DFT results

HSE run on In2S3 (P-3m1) finished: theoretical smallest direct gap = 1.62 eV; vs measured: In2S3 (β, I41/amd): smallest direct gap 2.03 eV (300 K, optical)
r²SCAN run on K3Y(BO3)2 (P-3m1) finished: theoretical smallest direct gap = 3.53 eV
HSE run on Mn3As2 (Pn-3m) finished: theoretical smallest direct gap = 1.82 eV
HSE06+D3 run on Zn2SeIBr (Imm2) finished: theoretical smallest direct gap = 2.94 eV, mass density = 5.01 g cm⁻³, energy above the lowest-energy combination of other phases = 11 meV per atom